BeInAsTe (R3m) by r2SCAN+rVV10 -> crystal density 5.31 g/cm3, formation energy with respect to competing phases 39 meV per atom, cohesive energy (E_coh) 3.40 eV per atom
Ti2Ni2InSb (I-42d) by r2SCAN+rVV10 -> crystal density 7.33 g/cm3, formation energy with respect to competing phases -48 meV per atom, cohesive energy (E_coh) 4.71 eV per atom